Computed values

Task: estimate the SCAN+rVV10 result for the Pt-Pd-Ag-Au compound PtPd₄Ag₂Au₂ [Immm] (remark: doubtful: it includes the strain energy of another functional's geometry).
Answer: excess enthalpy over a mechanical mixture of I4/mmm PtPd₄Ag₄ and I4/mmm PtPd₄Au₄ -15.59 meV/atom